Calculated properties

## NbV5W4(1 1 0) (space group P4/mmm), 4.3 Å film
MS-B86bl results
work function: 4.54 eV

## As2CuZr6, thin (10-10)-oriented layer, about 13 Å thick (on the ordered crystal's own axes)
DFT-HSE06 results
work function: 3.64 eV

## BiIrP(0 1 0) (space group P21/c), 9.4 Å film
DFT-PBEsol results
work function: 4.70 eV

## AlO4Sr2(1 0 0) (space group I4/mmm), 9.4 Å film
BLYP results
work function: 4.43 eV

## AgAu3(1 0 0) (space group I4/mmm), 8.1 Å film
r2SCAN+SOC results
work function: 4.82 eV

## BiFeSc4(0 0 1) (space group C2/c), 7.7 Å film
DFT-PBEsol results
work function: 3.32 eV

## Ir2VZn(1 1 0) (space group P4/mmm), 7.9 Å film
rev-vdW-DF2 results
work function: 5.21 eV

## As2C2HfTa3(11-20) (space group P3m1), 8.3 Å film
HISS results
work function: 4.20 eV